Calculated properties

We ran binary-encounter-Bethe (BEB) theory on Hartree-Fock orbitals with an ωB97M-V threshold on gaseous Mg(NMe2) (name: (dimethylamido)magnesium) (remark: not checked against measurements) and found that its total electron ionization (EI) cross-section maximum is 11.6 Å² and its peak position of the electron-impact ionization cross section is 63 eV.

When gaseous AsO2I (name: iododioxoarsenic) is calculated with binary-encounter-Bethe (BEB) theory on Hartree-Fock orbitals with an ωB97M-V threshold (remark: not checked against measurements), the total electron ionization (EI) cross-section maximum is 9.62 Å² and the peak position of the electron-impact ionization cross section is 76 eV.